Formula, Symmetry, System, Method, Remark, Result, experiment
PbTi2O6, "Pbcn, No. 60", "gap: HSE06, wavelength: 589, thickness: 500", "r²SCAN with independent particles and HSE06's gap, where absorption reaches 1 per μm", "by direct transitions alone, 0.18 eV above the indirect gap", E(α = 1 μm⁻¹) 3.60 eV, -
TaW(010), "Cmmm, No. 65", -, r²SCAN+rVV10, -, surface formation energy 3.29 J/m^2, -
Co2NbGa, "Fm-3m, No. 225", -, r²SCAN+DMFT at 600 K with a fixed double counting, -, "change in resistivity ρ on lowering the assumed scattering rate from Γ to Γ/10 29 %; κel (DMFT, PM phase, T = 600 K) 9.5 W m-1 K-1", -
beta-CuB4O7, -, -, "r²SCAN+U, with HSE06's ε∞", -, highest Γ-point phonon frequency including LO–TO splitting 1329 cm⁻¹; zero-frequency birefringence 0.099, -
Ag3SbTe3, "R-3, No. 148", -, r²SCAN+rVV10, -, formation enthalpy -0.06 eV atom⁻¹, -
Mg2VWO6, "P1, No. 1", -, r²SCAN+U+rVV10, -, rigidity modulus 97 GPa; Young modulus 248 GPa, -
Ti2AlB2, "Cmmm, No. 65", -, DFT-r2SCAN, -, volume 11.3 Å³ per atom, -
Sr5Nb2O10, Cmc21, (001) surface, DFT-r2SCAN, -, surface formation energy 0.72 J/m^2, -
Fe5Al3, "Im-3m, No. 229", -, DFT-r2SCAN, -, volume 12.5 Å³ per atom, -
Li2SiO3, "Cmc21, No. 36", -, DFT-r2SCAN, -, K0 82 GPa, -
Fe2TiO5, C2/c, (11-2) surface, DFT-r2SCAN, -, surface formation energy 0.99 J/m^2, -
Ru3AlSi2, "Pmma, No. 51", -, DFT-r2SCAN, -, volume 12.6 Å³ per atom, -
Sr-gehlenite (Sr2Al2SiO7), "Cmm2, No. 35", temperature: 300, Boltzmann equation in r²SCAN, -, "average lattice thermal conductivity at 300 K from the Boltzmann transport equation with r2SCAN 3.92 W m-1 K-1; lowest principal lattice thermal conductivity at 300 K from the phonon Boltzmann equation with r2SCAN force constants 3.50 W m-1 K-1; ratio of maximum to minimum directional lattice thermal conductivity at 300 K from the Boltzmann transport equation with the r2SCAN functional 1.18; mean relative phonon linewidth at 300 K (r2SCAN) 1.8 %; relative coherence contribution to the lattice thermal conductivity at 300 K (BTE, r2SCAN) 14.39 %", -
Cd2Sn2AsP3, "C2, No. 5", -, ensemble Monte Carlo (on r²SCAN's valleys corrected by HSE06), -, average electron velocity over the first 50 nm at 100 kV/cm 5.54 10⁷ cm/s; drift velocity of electrons in an electric field of 100 kV/cm 0.65 10⁷ cm/s, -
Ba2La2Se5, "Cmce, No. 64", -, DD-RSH-CAM with spin-orbit coupling, -, computed difference between the lowest direct and fundamental band gaps (E_dir − Eg) in DD-RSH-CAM 0.03 eV, -
ScO, "Pmmn, No. 59", -, DFT-r2SCAN, -, net magnetic moment μ 0.00 μ_B/atom, -
Pb2YSbO6, "C2/c, No. 15", -, "a photodiode's simulation (drift-diffusion, with HSE06's gap and carriers and r²SCAN+rVV10's spectrum)", "for evenly absorbed light, since the calculation absorbs none", photodiode 3 dB bandwidth 6.70 GHz; saturation current density J_sat 14149.9 A/cm², -
Cd4ZnTe5, R3m, -, DFT-HSE06, -, formation enthalpy -0.59 eV atom⁻¹, -
CsCuO2, "Cmcm, No. 63", -, phonons at Γ and the response to a field (r²SCAN+U), -, static dielectric constant used in AMSET 6.9; effective POP energy 20 meV, -
CaMgS2, "R-3m, No. 166", -, HSE06 with spin-orbit coupling, -, DOS effective mass of electrons in the n region 1.10 m_e; computed minimum direct gap minus fundamental gap 0.89 eV, -
TmNiGe, Pnma, "(201) surface, no spin", DFT-r2SCAN, -, surface formation energy 1.56 J/m^2, -
CuHg2Se3, "Imm2, No. 44", -, DFT-r2SCAN, -, volume 25.9 Å³ per atom, -
Cs3PdF5, "P4/mbm, No. 127", -, r²SCAN+rVV10, -, net magnetic moment μ 0.00 μ_B/atom, -
SiTeS, "Pbcm, No. 57", "temperature: 600, bands: hse06, carriers: electrons, doping: 19", "AMSET without the carriers' screening of phonons (r²SCAN's bands fitted to HSE06's, with spin-orbit coupling)", -, "AMSET-predicted Seebeck coefficient α at 600 K for 10¹⁹ cm⁻³ electron doping -324 uV/K; (S²σ)_max (n-type, T = 600 K, AMSET) 4.7 μW/(cm K²); AMSET-calculated best-axis power factor (PF) at 600 K, maximized over electron concentration 6.0 μW/(cm K²); AMSET n-type PF_best/PF_worst at 600 K and the optimal doping for the best axis 1.6; zT_max (n-type, 600 K, assumed κ_lat) 0.25", -
YGe3(041), "Cmcm, No. 63", -, DFT-PBEsol, -, surface formation energy 0.99 J/m^2, -
Fe5Co, "P4/mmm, No. 123", -, DFT-r2SCAN, -, formation enthalpy -0.09 eV atom⁻¹, -
Hf2RhAu3, "P4mm, No. 99", -, DFT-r2SCAN, -, rigidity modulus 46 GPa; Young modulus 127 GPa, -
K2V3O8, P4bm, element: O, "HSE06, with a core hole and no reference", -, site-averaged oxygen 1s XPS binding energy by the HSE06 core-hole method 528.36 eV, -
InTi4N3, "P63/mmc, No. 194", -, "phonons alone in r²SCAN, at 300 K", -, "electron MFP at 300 K (r²SCAN, incl. SOC correction if any) 8.2 nm; phonon-limited electrical resistivity at 300 K (r2SCAN, including any spin-orbit correction) 64.51 μΩ-cm", -
C49 HfSi2(131), -, -, DFT-PBEsol, -, work function 4.39 eV, HfSi2 (Cmcm): work function 4.51 eV (298 K)
Sr2MgGe2N2(10-1), "P21/m, No. 11", -, DFT-r2SCAN, -, work function 2.90 eV, -
MoMn3B4, "Pmm2, No. 25", -, DFT-r2SCAN, -, rigidity modulus 192 GPa; Young modulus 460 GPa, -